Calculated properties

ordered InP₀.₄As₀.₆(112̄0) (space group R3m, no. 160), film thickness 6.5 Å
functional: r2SCAN meta-GGA
remark: doubtful: it includes the strain energy of another functional's geometry
surface energy per unit area: 0.7 J/m2

t-ZrO₂, point defect Nb_Zr, site fraction 1/8
functional: DFT (PBEsol)
a: 3.583 Å
c: 5.142 Å
avg. dopant–NN distance (4 neighbors): 1.999 Å
lattice volume change on a per-atom basis: -0.847 %